First-principles data

When NaCl-type LiH is calculated with PBEsol, the high-frequency dielectric constant is 4.69. In experiments on it, the electronic permittivity is 3.61.
We ran r2SCAN+D3 on chalcopyrite AgGaS2 and found that its high-frequency dielectric constant is 6.26. In the lab, it shows an electronic permittivity of 5.7 (chalcopyrite).
When gahnite (ZnAl2O4) is calculated with revPBE, the high-frequency dielectric constant is 3.49.
We ran r2SCAN0 on B1 LiCl and found that its high-frequency dielectric constant is 2.76. In experiments on it, the electronic permittivity is 2.75 (NaCl structure, 290 K).
We ran HSE06 on Ca2Mg5Si8O22(OH)2 in C2/m and found that its high-frequency dielectric constant is 2.56.
When Sr5Nb4O15 in #165 is calculated with r2SCAN, the high-frequency dielectric constant is 4.49.
We ran HSE06+D3 on brown phase BaNd2CuO5 and found that its high-frequency dielectric constant is 4.47.
We ran r2SCAN with independent particles and r2SCAN's gap on ZrO2 in P42/nmc (on the r2SCAN structure) and found that its high-frequency dielectric constant is 5.09. In the lab, it shows an electronic permittivity of 4.9 (tetragonal, average over directions).
We ran PBEsol on HgSb4S8 in #15 and found that its high-frequency dielectric constant is 13.2. Experimentally, it has an electronic permittivity of 7 (livingstonite, 295 K).
We ran r2SCAN on wulfenite (PbMoO4) and found that its high-frequency dielectric constant is 4.90.
We ran LDA on olivine LiMnPO4 and found that its high-frequency dielectric constant is 3.60.
When orthorhombic I in Cmce is calculated with PBE+D3, the high-frequency dielectric constant is 15.1.